Computed values

At the r²SCAN level, Sr4Zr3O10 (I4/mmm) (+1% uniaxial strain along [100]) shows a volume per atom of 14.9 Å³ per atom.